First-principles data

Q: What does HISS give for an As vacancy with added H near the interface of Al2O3 on cation-terminated In0.5Ga0.5As(001) (7.9 Å into the In0.5Ga0.5As from interface 1, the upper cation-terminated (001) face of In0.5Ga0.5As against Al2O3) (remark: one site in one model; shallow levels aren't counted)?
A: The energetically favoured charge state with EF at the top of the In0.5Ga0.5As valence band is 2 e and the q (EF at In0.5Ga0.5As CBM) is 0.00 e.